DFT results

crystal; system; functional; remark; qTS(Al) of the reacting atom (Bader) [e]; qTS(F) of the reacting atom (Bader) [e]; qTS(Si) of the reacting atom (Bader) [e]; qTS(C) of the reacting atom (Bader) [e]
amorphous Al2O3 with 7.2 F/nm²; ligand transfer F* + Si(CH3)4 → CH3* + SiF(CH3)3, which hands CH3 to a top Al atom (originally bonded to 2 O and 2 F), surface area of 1.11 nm² per cell; r2SCAN+rVV10; "one patch of a glass that a learned potential made; the surface is metastable, as it has a lower form"; 2.54; -0.90; 2.87; -0.74